HSE06 gives monoclinic ordered YLiSe₀.₇₅S₀.₂₅Te [Pm] an average distance from the Li site to its 7 nearest neighbors of 3.002 Å.